Ba2O6SrU (P21/c), absolute temperature 300 K by DFT-r2SCAN → frequency below which phonons contribute 50% of κL 41 cm-1, frequency below which phonons contribute 90% of κL 300 cm-1
AgAsS (Pnma), absolute temperature 300 K by DFT-r2SCAN → frequency below which phonons contribute 50% of κL 39 cm-1, frequency below which phonons contribute 90% of κL 109 cm-1
Er2O2S (P-3m1), free holes by DFT-HSE06 → Seebeck coefficient (1e+18 cm⁻³ doping, 300 K) 616 uV/K, Seebeck coefficient (1e+19 cm⁻³ doping, 300 K) 418 uV/K, Seebeck coefficient (1e+20 cm⁻³ doping, 300 K) 224 uV/K, Seebeck coefficient (1e+21 cm⁻³ doping, 300 K) 57 uV/K
Au3SbS3 (R3c) by DFT-r2SCAN → highest thickness-shear piezoelectric coupling K² 3.7 %, largest effective transverse piezoelectric coefficient of a clamped film 0.11 C/m², maximum harvesting FOM (e31,f)²/(ε_0ε_r) 0.11 GPa
α-CrPO4-type Co2FeO12P3Sr, absolute temperature 600 K by r2SCAN+U → cubic-to-harmonic force ratio in percent at classical thermal displacements 19, percentage contribution of four-phonon processes to the scattering of heat-carrying phonons 12, percentage contribution of tunneling to thermal conductivity 26
Zn2SnSiP4 (I-4) by DFT-r2SCAN (remark: signs depend on the cell's orientation) → piezoelectric stress coefficient e14 -0.01 C/m², piezoelectric stress coefficient e15 -0.01 C/m², piezoelectric stress coefficient e31 -0.03 C/m², piezoelectric stress coefficient e36 0.03 C/m²
trigonal FOY by DFT-r2SCAN → thermal expansion coefficient along the a axis at room temperature 9.6 ×10⁻⁶ K⁻¹, coefficient of linear thermal expansion (CLTE) parallel to b at room temperature 9.6 ×10⁻⁶ K⁻¹, lattice thermal expansion coefficient (1/c)(dc/dT) at room temperature 15.8 ×10⁻⁶ K⁻¹
Fe3H22Mg4Yb4 (P-43m), n-type carriers by r2SCAN+SOC (remark: The undoped crystal's own electrons and holes change the coefficient by 10 μV/K or more up to 10²¹ per cm³ at 300 K, up to 10²¹ at 600 K and up to 10²¹ at 900 K, and the second set's often at heavier doping and lower temperature too. Those values hang on the gap, and on giving electrons and holes the same relaxation time. r2SCAN can close a real gap. HSE06 gives these bands a gap of 1.35 eV) → max. power factor/τ (T = 300 K) 16 ×10¹⁰ W/(m K² s), max. power factor/τ (T = 600 K) 42 ×10¹⁰ W/(m K² s), max. power factor/τ (T = 900 K) 64 ×10¹⁰ W/(m K² s)
CdSnYb (P-62m), n-type carriers by r2SCAN+SOC (remark: The undoped crystal's own electrons and holes change the coefficient by 10 μV/K or more up to 10²⁰ per cm³ at 300 K, up to 10²¹ at 600 K and up to 10²¹ at 900 K, and the second set's often at heavier doping and lower temperature too. Those values hang on the overlap, and on giving electrons and holes the same relaxation time. r2SCAN can close a real gap) → Seebeck coefficient (1e+18 cm⁻³ doping, 600 K) -126 uV/K, Seebeck coefficient (1e+19 cm⁻³ doping, 600 K) -126 uV/K, Seebeck coefficient (1e+20 cm⁻³ doping, 600 K) -124 uV/K, Seebeck coefficient (1e+21 cm⁻³ doping, 600 K) -102 uV/K
BeTe2Zn (Pmn21), absolute temperature 600 K by r2SCAN+rVV10 → wavenumber below which modes carry 50% of the heat in a polycrystal with 100 nm grains 59 cm-1, wavenumber below which modes carry 90% of the heat in a polycrystal with 100 nm grains 112 cm-1
O7SnSrTa2 (I-4m2) by r2SCAN+SOC (remark: The undoped crystal's own electrons and holes change the coefficient by 10 μV/K or more up to 10¹⁸ per cm³ at 600 K and up to 10¹⁹ at 900 K, and the second set's often at heavier doping and lower temperature too. Those values, of which some even have their sign reversed, hang on the gap, and on giving electrons and holes the same relaxation time. r2SCAN usually makes a gap too narrow. HSE06 gives these bands a gap of 1.33 eV) → undoped conductivity σ along lattice vector a divided by scattering time τ at 600 K 0.010 ×10¹⁸ per Ω m s, undoped conductivity σ along lattice vector a divided by scattering time τ at 900 K 0.17 ×10¹⁸ per Ω m s, intrinsic σ/τ along c at 600 K 3.5e-06 ×10¹⁸ per Ω m s, intrinsic σ/τ along c at 900 K 5.3e-05 ×10¹⁸ per Ω m s
B2S4Sr (R-3) by DFT-r2SCAN → ε(0) 8.9